Computed values

Q: What does r²SCAN give for an O atom (neighbours Zn at 1.98 Å (which has 4 O), Zn at 1.99 Å (4 O), In at 2.08 Å (5 O), In at 2.38 Å (4 O); 3.69 Å from the defect) at an O vacancy holding one H (charge -1; as H on metal; the missing O was bonded to 3 In and 1 Zn; nearest metals In at 1.7 Å, Zn at 2.0 Å, In at 2.5 Å, In at 2.7 Å and In at 2.8 Å) in InGaZnO₄ (amorphous, low density, 5.53 g/cm³) (remark: such values missed their lab check; a learned potential made the glass; it may ionize in a larger cell; metals trap two of the electrons, and in HSE06 such forms are almost never as stable as charge +1)?
A: The quadrupole coupling C_Q of ¹⁷O is 2.83 MHz and the field-gradient asymmetry η is 0.24.